First-principles data

amorphous Si3N4 with surface densities of 4.3 NH2 and 4.3 NH per nm², tricarbonyl(trimethylenemethane)ruthenium adsorbed on a full inhibitor layer of benzoic acid (bound by PhCOOH + NH2* → C7H5O2* + NH3; 4.3 per nm²), less one molecule per cell,, in-plane cell area 1.16 nm² by transition-state theory on r2SCAN+rVV10 (remark: not checked against measurements; one patch of a glass that a learned potential made; the slab has a lower form; with estimated vibrations) → log10 of the rate constant of molecular desorption in s⁻¹ (150 °C) 12.0
methyl-terminated amorphous SiO2 with residual OH (2.8 Si-CH3 and 1.4 OH per nm²), a model of SiOCH, H2 adsorbed on a full inhibitor layer of hexamethyldisilazane (bound by SiMe3(NHSiMe3) + H* → SiC3H9* + SiC3H11N; 0.7 per nm²), in-plane cell area 1.45 nm² by transition-state theory on HSE06-D3(BJ)//r2SCAN+rVV10 (remark: r2SCAN+rVV10 missed its lab check on layers' densities and losses; one patch of a glass that a learned potential made; the slab may have a lower form) → log10 of the rate constant of molecular desorption in s⁻¹ (150 °C) 12.9, log10 of the rate constant of molecular desorption in s⁻¹ (250 °C) 12.9, log10 of the rate constant of molecular desorption in s⁻¹ (350 °C) 12.8, log10 of the rate constant of molecular desorption in s⁻¹ (450 °C) 12.8
clean Ru(0001) surface, tetrakis(dimethylamido)hafnium adsorbed on a full inhibitor layer of diethyl sulfide (bound by Et2S → C2H5S* + C2H5*; 2.5 per nm²), in-plane cell area 1.57 nm² by transition-state theory on rev-vdW-DF2//r2SCAN+rVV10 (remark: not checked against measurements; with estimated vibrations) → log10 of the rate constant of molecular desorption in s⁻¹ (150 °C) 11.6
a-Al2O3 with an OH site density of 7.2 sites/nm², tricarbonyl(trimethylenemethane)ruthenium adsorbed on a full inhibitor layer of acetic acid (bound by AcOH + OH* → C2H3O2* + H2O; 5.4 per nm²), in-plane cell area 1.11 nm² by transition-state theory on optB88-vdW//r2SCAN+rVV10 (remark: not checked against measurements; one patch of a glass that a learned potential made; the reference layer relaxed to a lower form; the slab has a lower form; with estimated vibrations) → log10 of the rate constant of molecular desorption in s⁻¹ (150 °C) 10.6, log10 of the rate constant of molecular desorption in s⁻¹ (250 °C) 11.9, log10 of the rate constant of molecular desorption in s⁻¹ (350 °C) 12.8
clean W(110) surface, tetrakis(dimethylamido)hafnium adsorbed on a full inhibitor layer of acetic acid (bound by AcOH → C2H3O2* + ½ H2; 7.4 per nm²), less one molecule per cell,, in-plane cell area 1.48 nm² by transition-state theory on optB88-vdW//r2SCAN+rVV10 (remark: not checked against measurements; with estimated vibrations) → log10 of the rate constant of molecular desorption in s⁻¹ (150 °C) 12.0
clean TiN(100), ZrCl4 adsorbed on a full inhibitor layer of butanethiol (bound by BuSH → C4H9S* + ½ H2; 5.6 per nm²), in-plane cell area 1.78 nm² by transition-state theory on optB88-vdW//r2SCAN+rVV10 (remark: not checked against measurements; the reference layer relaxed to a lower form; with estimated vibrations) → log10 of the rate constant of molecular desorption in s⁻¹ (150 °C) 12.4
a-HfO2 (F coverage: 6.7 nm⁻²), inhibitor layer of aniline (bound by aniline → aniline*), lateral cell area 1.19 nm², 0.8 molecules per square nanometre by transition-state theory on ωB97M-V//r2SCAN+rVV10 (remark: r2SCAN+rVV10 missed its lab check on layers' densities and losses; one patch of a glass that a learned potential made; the slab has a lower form) → log10 of the rate constant of molecular desorption in s⁻¹ (150 °C) 0.5, log10 of the rate constant of molecular desorption in s⁻¹ (250 °C) 3.8, log10 of the rate constant of molecular desorption in s⁻¹ (350 °C) 6.0, log10 of the rate constant of molecular desorption in s⁻¹ (450 °C) 7.6